DFT results

At the PBEsol level, the band of the bend of SiH bonded to three Si (2 modes per cell) at the reacting site before the step Cl* + H* → HCl(g) (at the two atoms of one dimer (Si-Cl and Si-H)) on (2×1)-reconstructed Si(001) with all other surface sites left bare (2.4 nm² cell) (remark: not checked against measurements; rough, from few k-points) shows an infrared intensity (per cell, summed over both in-plane directions) of 770 km/mol. According to PBEsol, the band of the antisymmetric deformation of CH3 bonded to O (mixed with the umbrella of CH3 bonded to O; 16 modes per cell) on alpha-cristobalite SiO2 (101) surface carrying 4.9 × 10¹⁴ OCH3/cm² (1.6 nm² cell) (remark: not checked against measurements) has an infrared intensity (per cell, field normal to the surface) of 40 km/mol.